DFT results

With DFT (r2SCAN), we obtain for LaBi in P4/mmm (at 6 GPa) a volumetric change of -8.651 %.

With DFT (r2SCAN), we obtain for Au2Pb5 in R-3m (external pressure of 0.5 GPa) a volumetric change of -0.944 %.

With HSE06+D3, we obtain for pentaerythritol (C5H12O4) (external pressure of 8 GPa) a volumetric change of -17.36 %.

Calculations on TiSe2 in R-3m (external pressure of 2 GPa) with r2SCAN+D3(BJ) yield a volumetric change of -5.313 %.

Calculations on In3Al2N4Sb in R3m (external pressure of 3 GPa) with DFT (r2SCAN) yield a volumetric change of -2.568 %.

With DFT (r2SCAN), we obtain for Y4Ir3Au in P4/mmm (at 6 GPa) a volumetric change of -4.322 %.

With HSE06+D3, we obtain for alpha-KrF2 (external pressure of 4 GPa) a volumetric change of -19.79 %.

Calculations on monoclinic benzene (C6H6) (external pressure of 1.5 GPa) with HSE06+D3 (remark: doubtful: two programs disagree under rVV10) yield a volumetric change of -11.18 %.

With DFT (r2SCAN), we obtain for La2MoO6 in I-42m (external pressure of 6 GPa) a volumetric change of -4.895 %.

With DFT (r2SCAN), we obtain for C4H10Cl2N6O4Zn in P2_1/c (external pressure of 4 GPa) (remark: doubtful: two programs disagree under PBEsol) a volumetric change of -13.29 %.

Calculations on AuSe2Br6 in P-1 (external pressure of 3 GPa) with r2SCAN+D3(BJ) yield a volumetric change of -13.30 %.

With hybrid DFT (HSE06), we obtain for ordered Hf0.75Ti0.25O2 in R-3m (external pressure of 16 GPa) a volumetric change of -5.020 %.

Calculations on V4W in R-3m (external pressure of 1.5 GPa) with DFT (r2SCAN) yield a volumetric change of -0.686 %.

Calculations on Sn2Si5C6Ge in R3m (at 7.5 GPa) with DFT (r2SCAN) yield a volumetric change of -4.231 %.

With hybrid DFT (HSE06), we obtain for Cs2SnCl2At2 in I4/mmm (external pressure of 0.5 GPa) a volumetric change of -3.629 %.

With DFT (r2SCAN), we obtain for Mg2ScPd9 in R-3m (external pressure of 4 GPa) a volumetric change of -2.615 %.

Calculations on Mn2IrCo2PdGa2 in P-4m2 (external pressure of 2 GPa) with DFT (r2SCAN) yield a volumetric change of -1.112 %.

Calculations on In2ZrCl6 in P-31m (at 3 GPa) with r2SCAN+rVV10 yield a volumetric change of -14.36 %.

With r2SCAN+D3(BJ), we obtain for SnH2F2 in C2/c (at 1 GPa) (remark: doubtful) a volumetric change of -7.764 %.

Calculations on ordered SnS0.25Se0.25Te0.5 in Cmmm (external pressure of 4 GPa) with DFT (r2SCAN) yield a volumetric change of -6.870 %.

With DFT (r2SCAN), we obtain for Ti2Rh in I4/mmm (external pressure of 10 GPa) a volumetric change of -5.101 %.

With DFT (r2SCAN), we obtain for Ti3MoAl2 in P4/mmm (external pressure of 8 GPa) a volumetric change of -5.266 %.

Calculations on Ni2Cu4Al9 in P-3m1 (at 15 GPa) with DFT (r2SCAN) yield a volumetric change of -9.151 %.

Calculations on chalcopyrite AgGaSe2 in I-42d (at 1 GPa) with hybrid DFT (HSE06) yield a volumetric change of -1.731 %.

Calculations on Pt3Ni3GeSi2 in I-4m2 (external pressure of 8 GPa) with DFT (r2SCAN) yield a volumetric change of -3.684 %.

With hybrid DFT (HSE06), we obtain for Y3ScO6 in R-3 (external pressure of 8 GPa) a volumetric change of -4.546 %.

Calculations on Fe2C in I4/mcm (external pressure of 4 GPa) with DFT-PBEsol yield a volumetric change of -1.444 %.

With DFT (r2SCAN), we obtain for In5GaSb6 in P3m1 (external pressure of 4 GPa) a volumetric change of -7.295 %.

Calculations on HfWCSi in R3m (at 20 GPa) with DFT (r2SCAN) yield a volumetric change of -8.003 %.

With DFT (r2SCAN), we obtain for layered LiNiO2 in R-3m (at 8 GPa) a volumetric change of -4.910 %.